Calculated properties

compound; case; method; remark; result
Hf single atom + 21.8° 5/7 tilt GB (N-N bonds) in free-standing h-BN monolayer; at the transition state for passing through; r2SCAN+rVV10; the highest hop lies on one face, not in the crossing; deformation energy of the sheet 1.12 eV
one Cd atom on a free-standing 1H-WSe2 monolayer with an Se tetravacancy, two adjacent sites vacant in both the top and bottom faces; at the transition state for passing through; r2SCAN+rVV10; -; deformation energy of the sheet 0.65 eV
individual Si atom on a defect-free, free-standing trigonal prismatic (1H) WS2 monolayer; at the transition state for passing through; r2SCAN+rVV10; bonds of the sheet break open; "deformation energy of the sheet 4.90 eV; net spin moment 0.00 μB"
one V atom on a free-standing 1H-WS2 monolayer with an S tetravacancy, two adjacent sites vacant in both the top and bottom faces; at the transition state for passing through; r2SCAN+rVV10; -; deformation energy of the sheet 3.66 eV